First-principles data

## zinc-blende GaP in F-43m, Cd on Ga's site next to Si on Ga's site, charge 0, Cs symmetry
RPBE at r2SCAN's lattice results
mean bond length d_Si–P from the defect Si to its 4 nearest P atoms (64-atom host supercell, 1×1×1 k-mesh): 2.273 Å